Calculated properties

Formula, Symmetry, Case, Functional, Remark, Result
Zr5TaIr2, P-4m2, -, r²SCAN, -, ρ 11.03 g/cm³; average nearest-neighbour interatomic distance 2.729 Å; cell length a 5.373 Å; unit-cell parameter c 5.327 Å; average distance between Zr and its 14 nearest neighbours 3.115 Å; average distance between Ta and its 14 nearest neighbours 3.105 Å
Cu2 Ga7 Sr3, C2/m, "(100) surface plane, 4.6 Å film", GGA-PBEsol, doubtful, density of electronic states g(E) within roughly 0.2 eV on either side of the Fermi level 0.583 states/eV per atom
cubic aluminium antimonide, -, "Al-site Pb, 1 in 27", GGA-PBEsol, doubtful, total spin magnetic moment of the cell 0.201 Bohr magnetons; maximum atom-resolved spin moment 0.017 Bohr magnetons
Au1 Ba2 Cu1, Pmc2_1, -, HSE03, -, density of electronic states g(E) within roughly 0.4 eV on either side of the Fermi level 0.591 states/eV per atom
Ti3ZnC2 MAX phase, -, "Ti-site Zr (3-fold site), 1 in 24", HSE, -, density of electronic states g(E) within roughly 0.4 eV on either side of the Fermi level 0.309 states/eV per atom
Mg4 Pd2 Sr1, P4_2/mnm, "Pd-site Ni, 1 in 8", LDA, doubtful: it includes the strain energy of another functional's geometry, substitution energy E_sub 1.44 eV
Ge2 S1 Sb4 Te7, Cm, "neutral Sb on the Ge site (6-fold site), 42-atom cell, from the pure elements", MS-PBEl, doubtful: it includes the strain energy of another functional's geometry, defect formation energy 0.18 eV
Ni3 Se4 V1, P-43m, "vanadium-site Ta, 1 in 4", r2SCAN+rVV10, -, substitution energy E_sub 0.25 eV